Calculated properties

monoclinic NaSrBO3 (P21/c) was studied in r2SCAN, where its ΔEf equals -2.76 eV/atom. hexagonal KBa2Ga5Si (P-6m2) was studied in r2SCAN, where its ΔEf equals -0.41 eV/atom. Experiment gives NaCl (Fm-3m) a formation enthalpy of -411 kJ/mol (298 K, bomb calorimetry). rock-salt NaCl (Fm-3m) was studied in PBE0, where its ΔEf equals -1.95 eV/atom. Within r2SCAN+rVV10, triclinic BaSbO2(OH)3 (P-1) is found to have a ΔEf of -1.79 eV/atom. trigonal NaNpGeO6 (P312) was studied in r2SCAN, where its ΔEf equals -2.13 eV/atom. As measured, MgO (Fm-3m) has a formation enthalpy of -601.7 kJ/mol (298 K, coarse-crystalline). h-MgO was studied in r2SCAN+rVV10, where its ΔEf equals -2.95 eV/atom. Within HSE06, rhombohedral Hf3TaO4N3 (R3m) is found to have a ΔEf of -2.37 eV/atom. Mn7ThO12 (Im-3) was studied in r2SCAN, where its ΔEf equals -2.35 eV/atom. Within r2SCAN, AgInP2Se6 (P-31c) is found to have a ΔEf of -0.32 eV/atom. rhombohedral ScSn2NbO6 (R3m) was studied in PBEsol, where its ΔEf equals -2.33 eV/atom. Within r2SCAN+U+rVV10, monoclinic K2MnCl4 (P21/m) is found to have a ΔEf of -1.96 eV/atom. As measured, PbClF (P4/nmm) has a formation enthalpy of -534.7 kJ/mol, or -1.847 eV/atom (298 K). Within r2SCAN, matlockite (PbClF) (P4/nmm) is found to have a ΔEf of -2.04 eV/atom. Within HSE06, orthorhombic RbCaHfF7 (Cmcm) is found to have a ΔEf of -3.85 eV/atom. Within r2SCAN+rVV10, ikunolite (Bi4S3) is found to have a ΔEf of -0.28 eV/atom. orthorhombic Li2EuIrIn2 (Cmcm) was studied in r2SCAN, where its ΔEf equals -0.35 eV/atom. Ba3Bi2O6 (R-3) was studied in PBE, where its ΔEf equals -2.00 eV/atom. VClF2 (P42/mnm) was studied in r2SCAN+U, where its ΔEf equals -2.59 eV/atom. Within r2SCAN+rVV10, La2OCl4 (P21/m) is found to have a ΔEf of -3.12 eV/atom. Within r2SCAN, orthorhombic LiSi2B (P212121) (spin-paired calculation) is found to have a ΔEf of -0.08 eV/atom. Within r2SCAN+rVV10, rhombohedral Sr3TaO4(PO4) (R3m) is found to have a ΔEf of -3.19 eV/atom. Within r2SCAN, monoclinic Eu2BN2I (C2/m) is found to have a ΔEf of -1.45 eV/atom. rhombohedral CsSmS2 (R-3m) was studied in r2SCAN+rVV10, where its ΔEf equals -2.15 eV/atom. ThMnCoGe2 (I-4m2) was studied in r2SCAN, where its ΔEf equals -0.54 eV/atom. orthorhombic Cs2MnF5 (Cmc21) was studied in r2SCAN+U+rVV10, where its ΔEf equals -2.99 eV/atom.